Within r²SCAN, the 13 O atoms (those within 4 Å of the defect) at an O vacancy (charge 0; the missing O was bonded to 2 In and 1 Ga; nearest metals In at 1.7 Å, In at 1.8 Å, Ga at 2.4 Å, Ga at 3.5 Å and In at 3.7 Å) in amorphous InGaZnO4 (cooled at 270 K/ps) (remark: not checked against measurements; a learned potential made the glass; includes a lasting rearrangement of the glass) is found to have an average defect-induced change in the initial-state O 1s binding energy of the same atoms of 0.19 eV.
The 11 non-hydroxyl O atoms (those within 4 Å of the defect) at interstitial H (charge +1; as a hydroxyl; nearest metals In at 2.4 Å, Ga at 2.7 Å, In at 2.7 Å, In at 2.8 Å and In at 2.9 Å) in indium gallium oxide (amorphous, 3 In per 1 Ga) was studied in r²SCAN (remark: not checked against measurements; a learned potential made the glass; without the cell's charged background, about 0.2 eV higher per unit of positive charge), where its average defect-induced change in the initial-state O 1s binding energy of the same atoms equals 0.15 eV.
Within r²SCAN, the 13 O atoms (those within 4 Å of the defect) at interstitial H (charge -1; as H on metal; nearest metals In at 1.9 Å, In at 2.1 Å, In at 2.9 Å, In at 3.0 Å and Zn at 3.4 Å) in amorphous In-Ga-Zn-O (In:Ga:Zn = 4:1:1) (remark: not checked against measurements; a learned potential made the glass; usually not the lowest form at this charge; without the cell's charged background, about 0.2 eV higher per unit of positive charge) is found to have an average defect-induced change in the initial-state O 1s binding energy of the same atoms of -0.15 eV.
The model's 8 O atoms bonded to two Al and one Hf in the amorphous Al2O3 in a stack of (100)-oriented orthorhombic HfO$_{2}$ on amorphous Al$_{2}$O$_{3}$ was studied in PBEsol on HSE06 geometries (remark: atoms' shifts narrowly missed their lab check; one small model of the interface; the band offset between the layers probably has the wrong sign), where its mean initial-state O 1s binding-energy shift (relative to the mean line inside the orthorhombic HfO2) equals -0.41 eV, its lowest initial-state O 1s binding-energy shift (relative to the mean line inside the orthorhombic HfO2) equals -0.85 eV and its highest initial-state O 1s binding-energy shift (relative to the mean line inside the orthorhombic HfO2) equals -0.06 eV.